First-principles data

At the r²SCAN+U level, Na2CuFeO4 (C2/m, monoclinic) shows an energy relative to competing phases of 25 meV per atom.
According to r²SCAN+U, MnVO(PO4) (C2/c, monoclinic) has an energy relative to competing phases of 11 meV per atom.
According to r²SCAN+rVV10, Y(OH)F2·H2O (Pnma, orthorhombic) has an energy relative to competing phases of 20 meV per atom.
At the r2SCAN level, Na2S (Pmm2) shows an energy relative to competing phases of 93 meV per atom.
According to r²SCAN+rVV10, Cs3GaTe3 (P-62m) has an energy relative to competing phases of 31 meV per atom.
According to r²SCAN+rVV10, potassium bisulfate (KHSO4) (P2_12_12_1, orthorhombic) has an energy relative to competing phases of 15 meV per atom.
At the rev-vdW-DF2 level, CaBi2Te2S2 (R-3m, rhombohedral) shows an energy relative to competing phases of 30 meV per atom.
According to rev-vdW-DF2, TlBiO2 (P4mm, tetragonal) has an energy relative to competing phases of 52 meV per atom.
At the PBE level, SbAsO3 (P2_1/c, monoclinic) shows an energy relative to competing phases of -12 meV per atom.
At the r2SCAN level, Co7Pt (Fmm2, orthorhombic) shows an energy relative to competing phases of 50 meV per atom and an electronic density of states at the Fermi level N(EF) of 0.78 per eV per atom.
At the r²SCAN+rVV10 level, (Se7S)(SCl2)(SeCl2) (P1, triclinic) shows an energy relative to competing phases of 89 meV per atom.
At the HSE06 level, MgAl2O(BO3)2 (R-3c, rhombohedral) shows an energy relative to competing phases of 21 meV per atom.